Calculations on a freestanding GaN thin film with (0001) orientation and 7 cation layers derived from the wurtzite structure (P63mc) (2×2 supercell, 3 OH⁻ added on the face P points toward and 3 H⁺ on the opposite face, 1 substitutional In_Ga per 35 Å² in the outermost cation layer of the face P points toward) with r²SCAN on r²SCAN+rVV10 geometries (remark: not checked against measurements; sensitive to the arrangement of H) yield a doping-induced change in the vacuum level difference (positive polar surface minus negative polar surface) of 0.11 eV. Calculations on an In atom (bonded to 6 O; 3.88 Å from the defect) at interstitial H (charge -1; as H on metal; nearest metals Ga at 1.5 Å, In at 2.0 Å, In at 2.8 Å, Ga at 3.1 Å and In at 3.5 Å) in a-InGaO (In:Ga = 1:1) with r2SCAN (remark: not checked against measurements; a learned potential made the glass; usually not the lowest form at this charge; without the cell's charged background, about 0.2 eV higher per unit of positive charge; with the core hole its sign may differ) yield an In 1s binding energy shift without final-state effects, relative to the In average in the defect-free film of -0.03 eV and a defect-induced initial-state shift in the In 1s binding energy of the same atom of 0.00 eV. Calculations on brittle cleavage parallel to the (100) crystallographic plane of RuO₂ [P4₂/mnm, #136] (rutile phase, oxygen termination on both faces, cut through a 0.50 Å interlayer gap) with RPBE on rescaled r²SCAN geometries (remark: not checked against measurements; alternating moments, which are left out, would lower it) yield a rigid decohesion energy (sum over both surfaces, no relaxation) of 2.95 J m-2 and an ideal cleavage strength (rigid separation, estimated at the opening where the r2SCAN stress peaks) of 28.0 GPa. With PBEsol on HSE06 geometries, we obtain for an N vacancy with added 2 H (charge +3; 0.3 Å into the amorphous SiO2 from the interface; nearest its centre are O at 1.5 Å, Ga at 2.0 Å and H at 2.0 Å) in a stack of SiO₂/GaN(1-100) stack (remark: atoms' shifts narrowly missed their lab check; one small model of the interface; atoms move off their sites; the passivant doesn't stay bonded at the defect; a lower structure may be missing) a defect-induced initial-state ΔE_B(Ga 2p) for one atom at a distance of 2.8 Å from the defect center of 1.31 eV, a defect-induced initial-state ΔE_B(O 1s) for one atom at a distance of 2.8 Å from the defect center of 1.75 eV, a defect-induced initial-state ΔE_B(O 1s) for one atom at a distance of 2.9 Å from the defect center of 1.48 eV, a defect-induced initial-state ΔE_B(Si 2p) for one atom at a distance of 3.3 Å from the defect center of 0.96 eV, a defect-induced initial-state ΔE_B(Ga 2p) for one atom at a distance of 3.7 Å from the defect center of 1.36 eV and a defect-induced initial-state ΔE_B(N 1s) for one atom at a distance of 4.1 Å from the defect center of 1.61 eV. With LC-ωPBE, we obtain for Si_db (back-bonded to two Si and one O) in the vicinity of the interface of HfO₂/SiO₂ on a Si(001) substrate (model no. 2) (0.5 Å into the Si from interface 1, the upper (001) face of Si against SiO2, total charge 0, reaction: Si• + H2 → Si-H + H) (remark: one path at one site in one model; the same calculation in HSE06 missed its lab check) a reaction energy from isolated reactants to isolated products of 0.78 eV. With r²SCAN+rVV10, we obtain for an unsupported 8-cation-layer Hf₀.₅Zr₀.₅O₂ (112) slab cleaved from the tetragonal P42/nmc phase (3 HCl adsorbed on each side of the slab per 37 Å² cell, Hf and Zr on alternating planes, indexed to a 3.6 × 3.6 × 5.2 Å bulk cell) (remark: not checked against measurements; it may have no barrier to the lower form; sensitive to the arrangement of H; only metastable) a cation interlayer relaxation Δd_1,2 vs. bulk (counted from the higher-E_vac surface) of -2.7 %, a cation interlayer relaxation Δd_2,3 vs. bulk (counted from the higher-E_vac surface) of 0.5 %, a cation interlayer relaxation Δd_3,4 vs. bulk (counted from the higher-E_vac surface) of 0.3 %, a cation interlayer relaxation Δd_4,5 vs. bulk (counted from the higher-E_vac surface) of 0.7 %, a cation interlayer relaxation Δd_5,6 vs. bulk (counted from the higher-E_vac surface) of -0.9 % and a cation interlayer relaxation Δd_6,7 vs. bulk (counted from the higher-E_vac surface) of 5.1 %. Calculations on an O atom (bonded to 1 In and 2 Ga at 1.85 to 2.22 Å) in amorphous In-Ga oxide (In:Ga = 1:2) (defect-free, quenched sample 4) with HSE06 on r²SCAN geometries (remark: such values missed their lab check; a learned potential made the glass) yield a nuclear quadrupole coupling constant C_Q of ¹⁷O of 5.71 MHz. Calculations on a surface O atom (bonded to H and Ga, and to Ga of the adsorbate; 0.3 Å below the adsorbate-free surface's top heavy atom) beside the adsorbed product of the step O-H* + GaEt3 → O-GaEt2* + C2H6 on hydroxylated β-Ga2O3(010), with 5.8 terminal OH and 5.8 bridging OH per nm² (coverage 0.73 per nm²) with PBEsol ΔSCF on r²SCAN+rVV10 geometries (remark: its lab check passed, but had no case like this; the product may have lower forms) yield an O 1s core ionization energy (relative to the vacuum level of the surface with no adsorbate, calibrated using one experimental peak) of 537.32 eV and a XPS chemical shift of O 1s from the substrate component of 1.55 eV.